First-principles data

| compound | system | method | remark | ¹⁷O QCC (C_Q) [MHz] | EFG asymmetry parameter η |
|---|---|---|---|---|---|
| InGaZnO4 in the amorphous state | O atom (bonded to 1 In, 1 Ga and 1 Zn; 2.84 Å from the defect) at an O vacancy (charge 0; the missing O was bonded to 1 In, 2 Ga and 1 Zn; nearest metals Ga at 1.5 Å, Ga at 1.7 Å, Zn at 2.2 Å, In at 2.4 Å and Ga at 3.5 Å) | r²SCAN | such values missed their lab check; a learned potential made the glass | 5.46 | 0.60 |